Computed values

## Pt2Ni5 (R-3m), spins alternating (11-20) planes
DFT-PBEsol results
magnetic moment: 0.00 μB/atom

## manganese titanate (MnTiO$_3$) (#161), at 8 GPa
BLYP results
magnetic moment: 0.00 μB/atom

## TiTaNb2Co4 (Amm2), on the lattice of TiTaNb2Ru4
DFT-r2SCAN results
magnetic moment: 0.74 μB/atom

## Cu-Ni compound CuNi$_7$ (#225)
DFT-r2SCAN results
magnetic moment: 0.55 μB/atom

## tetragonal La2CoO4 (I4/mmm), spins ferromagnetic
DFT-PBEsol results
magnetic moment: 0.23 μB/atom

## Mn-Fe-Pt compound MnFePt$_2$ (#123)
DFT-PBE results
remark: not the ground state
magnetic moment: 1.90 μB/atom

## VSn4S9Se (P3m1), -2.4% biaxial strain in the (0001) plane
DFT (LDA) results
magnetic moment: 0.07 μB/atom

## titanium lutetium aluminum oxide TiLuAl$_2$O$_6$ (#123)
DFT-PBE results
magnetic moment: 0.10 μB/atom